Calculated properties

crystal	symmetry	functional	G [GPa]	Young's modulus [GPa]
Al3BaZn	I4mm	DFT (r2SCAN)	38	93